DFT results

Compound	Symmetry	lab value	Method	Remark	Result
tetragonal Mg2TiVIr2Zn2	P-4m2	-	r2SCAN	-	elastic tensor component C33 194.0 GPa; elastic tensor component C44 73.83 GPa; ν (Hill average) 0.355; longitudinal acoustic velocity (polycrystalline average) 4.866 km/s; transverse sound velocity v_t of the polycrystalline aggregate 2.309 km/s; Θ_D (elastic) 315.9 K
rhombohedral Lu2Fe17	R-3m	Lu2Fe17 (P63/mmc): saturation moment per atom 1.92 μB (mean moment per Fe atom)	r2SCAN	-	magnetization M 2.17 μB/atom
tetragonal Pd5AuCd2	I4/mmm	-	SevenNet-l3i5 (machine-learned potential)	-	Hill-averaged shear modulus G_H 37.75 GPa; VRH Young's modulus 103.6 GPa; elastic tensor component C11 182.5 GPa; elastic tensor component C12 91.79 GPa; elastic tensor component C13 127.7 GPa; elastic tensor component C33 157.3 GPa
AgBiF4	Pmn21	-	PBEsol	without LO-TO splitting	top zone-centre optical mode 397 cm^-1